Computed values

BeLiNaO2 (Pbcm) | a learned potential, which relaxed it where DFT didn't | volume, as a learned potential alone relaxes it: 8.78 Å³ per atom | formation energy, as a learned potential alone relaxes it: -2.301 eV per atom | energy above rivals, as a learned potential alone relaxes it: 43 meV per atom